DFT results

CdMgSrP2 (space group P21/c) was studied in r²SCAN, where its formation energy equals -0.96 eV/atom.
Within HSE06+D3, Ga3As2P (space group Cmc21) is found to have a formation energy of -0.44 eV/atom.
Ni12TiSi3 (space group Im-3m) was studied in r²SCAN, where its formation energy equals -0.43 eV/atom.
Al3PtNi2 (space group Cmmm) was studied in r²SCAN, where its formation energy equals -0.67 eV/atom.
Ta2NdO5N (space group Pnma) was studied in HSE06, where its formation energy equals -2.85 eV/atom.
Within r²SCAN, Zn8Ir8Os8V8H (space group Imm2) (no spin) is found to have a formation energy of -0.29 eV/atom.
Within r²SCAN, Be5TiN4 (space group Pmma) is found to have a formation energy of -1.22 eV/atom.
osmium monosilicide (space group Pm-3m) was studied in r2SCAN+rVV10, where its formation energy equals -0.36 eV/atom. In experiments on OsSi (P213), the formation enthalpy is -65.2 kJ/mol (298 K).
KC6Sb3 (space group P-3m1) was studied in r²SCAN, where its formation energy equals -0.05 eV/atom.
InZr4C3 (space group P63/mmc) was studied in r²SCAN, where its formation energy equals -0.94 eV/atom.
Within r²SCAN, TaSiAs (space group P4/nmm) is found to have a formation energy of -0.34 eV/atom.
TcCuO4 (space group P-1) was studied in r²SCAN, where its formation energy equals -1.26 eV/atom.
Within r²SCAN, Nb5RbO13 (space group P2/c) is found to have a formation energy of -2.85 eV/atom.
beta-Zn2BaAs2 (space group I4/mmm) was studied in r2SCAN+rVV10, where its formation energy equals -0.82 eV/atom.
CuK4Cl5 (space group C2/m) was studied in r2SCANh, where its formation energy equals -1.91 eV/atom.
MoGa2O6 (space group P42/mnm) was studied in r²SCAN, where its formation energy equals -2.01 eV/atom.